{"compound": "MgZnPb", "space_group": "P63/mmc", "method": "r2SCAN", "mean atomic volume [A^3/atom]": 22.1}
{"compound": "ordered BaSrSi₀.₅Ge₀.₅", "space_group": "No. 115", "method": "HSE12s", "calculated energy gap [eV]": 0.45}
{"compound": "NaGaSbH", "space_group": "No. 186", "method": "DSH", "calculated lowest direct bandgap [eV]": 1.963, "median energy of optical excitations [eV]": 4.382}
{"compound": "Li2SnI4", "space_group": "P1", "system": "P1 order with 38% unlike pairs", "method": "r2SCAN", "remark": "doubtful: it includes the strain energy of another functional's geometry", "total energy with respect to the C2/m-ordered phase [meV/atom]": 2.066}
{"compound": "Fe₇Ni₂", "space_group": "No. 162", "method": "HSE06", "mean atomic volume [A^3/atom]": 12.3}
{"compound": "ScZr₄In", "space_group": "No. 65", "method": "LDA", "average DOS within approximately ±0.2 eV of the Fermi level [states/eV per atom]": 1.198}
{"compound": "ordered PbGe₀.₄Sn₀.₆", "space_group": "No. 44", "system": "(010) biaxial strain, ε = +1%", "method": "r2SCAN", "average DOS within approximately ±0.2 eV of the Fermi level [states/eV per atom]": 0.202, "strain energy [meV/atom]": 1.268, "average in-plane normal stress (+ tensile, − compressive) [GPa]": 0.644}
{"compound": "Hg₆S₄SeTe", "space_group": "No. 156", "system": "-1% uniaxial strain parallel to [112̄0]", "method": "PET-OMat-S (machine-learned potential)", "strain energy [meV/atom]": 0.349, "uniaxial stress (tension positive) [GPa]": -0.386}